Simulation summary

Formula  Space group  Case  Method  Remark  Energy per atom referenced to the Fm-3m atomic arrangement [meV atom⁻¹]
ScPb2SbO6  P4/mmm, #123  P4/mmm configuration, 67% heteroatomic pairs  DFT (PBE)  doubtful: it includes the strain energy of another functional's geometry  38.99